alpha-quartz SiO2 (P3221), vacancy of Si, charge -3, spin 1/2, about C1 symmetry, nucleus: O with 1 Si at 1.57 Å, 2.35 Å from the atom with the most spin | hybrid DFT (HSE06) (remark: HSE06, which gave the structure, may spread the hole too far) | ¹⁷O A-tensor eigenvalue of smallest magnitude -77.0 MHz | ¹⁷O HFC principal value Aii (second largest in magnitude) -77.2 MHz | principal component of A(¹⁷O) with the largest absolute value -204 MHz | core spin-polarisation contribution to A_iso(¹⁷O) 34.8 MHz
monoclinic HfO2 (P21/c, #14), V_O, charge -2, spin 1, on the O site with 4 Hf at a mean 2.20 Å, about C1 symmetry, nucleus: O with 4 Hf at 2.12 to 2.25 Å, 2.25 Å from the atom with the most spin | hybrid DFT (HSE06) (remark: the ground state is unsure) | ¹⁷O A-tensor eigenvalue of smallest magnitude -1.40 MHz | ¹⁷O HFC principal value Aii (second largest in magnitude) -5.36 MHz | principal component of A(¹⁷O) with the largest absolute value -10.8 MHz | core spin-polarisation contribution to A_iso(¹⁷O) 2.73 MHz
c-In2O3, F_i-F_i associate, charge -1, spin 1/2, about C1 symmetry, nucleus: O with 3 In at 2.13 to 2.26 Å and 1 F at 2.31 Å, with the most spin | hybrid DFT (HSE06) | ¹⁷O A-tensor eigenvalue of smallest magnitude 79.5 MHz | ¹⁷O HFC principal value Aii (second largest in magnitude) 80.5 MHz | principal component of A(¹⁷O) with the largest absolute value -313 MHz | core spin-polarisation contribution to A_iso(¹⁷O) 113 MHz
InGaZnO4 (P2/m, #10), Zn_Ga, Ga and Zn ordered in rows, charge +1, spin 1, about Cs symmetry, nucleus: O with 1 Ga at 1.93 Å and 2 Zn at 2.05 to 2.08 Å, with the most spin, mean of 2 alike | hybrid DFT (HSE06) | ¹⁷O A-tensor eigenvalue of smallest magnitude 31.3 MHz | ¹⁷O HFC principal value Aii (second largest in magnitude) 31.6 MHz | principal component of A(¹⁷O) with the largest absolute value -139 MHz | core spin-polarisation contribution to A_iso(¹⁷O) 49.1 MHz